Formula & Symmetry & Case & Method & Remark & Result \\
\hline
RbKS & F-43m & - & PBEsol & without LO-TO splitting & highest optical phonon frequency at Γ 154 cm⁻¹ \\
MgTe & R-3m & +2% strain along the [11-20] axis, no transverse cell relaxation & PET-OMat-S+D3(BJ) (machine-learned potential) & - & strain energy 2.047 meV/atom; uniaxial tensile stress (negative in compression) 1.006 GPa \\
MgZn$_{2}$Se$_{2}$Te & P3m1 & - & LAK & - & ΔH$_{f}$ -0.9 eV per atom \\
In3YSb2Te6 & Cm & - & HSE06 & - & computed band gap 0.9 eV \\
Sr4TeSI2 & P2/m & - & PET-OMat-S (machine-learned potential) & - & bulk modulus B$_{0}$ 25 GPa \\
HfInSe & P4/nmm & - & vdW-DF3-opt2 & - & volume 21 A^3/atom \\
Ca$_{2}$ScTaO$_{6}$ & I4/m & - & r²SCAN & - & volume 12 A^3/atom \\
Ta$_{2}$NbWGe$_{2}$Si$_{6}$ & I4mm & - & r2SCAN+SOC & - & DOS within ~0.4 eV of E$_{F}$ 0.252 states/eV per atom \\
HBr phase III & Cmc2$_{1}$ & - & optB86b-vdW & without LO-TO splitting & highest optical phonon frequency at Γ 2170 cm⁻¹ \\
Sc$_{5}$AlN$_{6}$ & Pmmm & - & r²SCAN & - & hole effective mass m$_{h}$* harmonically averaged over directions 0.370 m₀ \\
HfTi$_{2}$Ir$_{9}$ & P-3m1 & - & r²SCAN & - & longitudinal wave speed c$_{L}$ in a polycrystal 5.380 km s⁻¹; S-wave velocity of the polycrystalline material 3.035 km s⁻¹; θ$_{D}$^el 410.5 K \\
YBi$_{3}$O$_{2}$S$_{4}$ & Cm & - & PBEsol & - & computed band gap 1.4 eV \\
MgScPt & I4mm & on the lattice of MgScNi & r2SCAN+rVV10 & - & DOS within ~0.2 eV of E$_{F}$ 0.544 states/eV per atom; average Fermi velocity 5.329 10⁵ m/s; Drude plasma energy ħω_p averaged over directions 5.408 eV; Drude ħω_p (ab-plane component) 5.226 eV; free-carrier plasma energy in the c direction 5.754 eV; (ρλ)_avg over directions 10.88 10⁻¹⁶ Ω m² \\
BaGeO3 & P212121 & - & MACE-MPA-0 (machine-learned potential) & - & volume 18 A^3/atom \\
NbTa2C2 & R-3m & - & HSE06 & without LO-TO splitting & highest optical phonon frequency at Γ 658 cm⁻¹ \\
Y2ScAlO6 & C2/m & - & SevenNet-0 (machine-learned potential) & - & θ$_{D}$^el 538.5 K \\